## baddeleyite-type hafnium oxide, H_{i}–Sr_{Hf} center, total spin moment of 0 μB in the +1 charge state and 1 μB in the 0 charge state
r2SCAN results
remark: one charge is never the lowest (negative U); from an extrapolated curve; such values missed their lab check
Franck–Condon energy EFC in final charge state +1, from the ground-state geometry of initial charge state 0: 4.46 eV
Huang-Rhys parameter for charge state +1, from the relaxed geometry of charge state 0: 120

## beta-silicon nitride (No. 176), P_{N} defect, nitrogen site having 3 silicon neighbours, mean distance 1.73 Å, excess of spin-up over spin-down worth 0 μB at charge +2 and 1 μB at charge +1
HISS results
remark: one charge is never the lowest (negative U); such values missed their lab check
Franck–Condon energy EFC in final charge state +2, from the ground-state geometry of initial charge state +1: 1.88 eV
Huang-Rhys parameter for charge state +2, from the relaxed geometry of charge state +1: 27
effective mode energy in charge state +2, one-dimensional +2/+1 configuration coordinate: 66 meV
Franck–Condon energy EFC in final charge state +1, from the ground-state geometry of initial charge state +2: 2.25 eV
Huang-Rhys parameter for charge state +1, from the relaxed geometry of charge state +2: 69
effective mode energy in charge state +1, one-dimensional +2/+1 configuration coordinate: 30 meV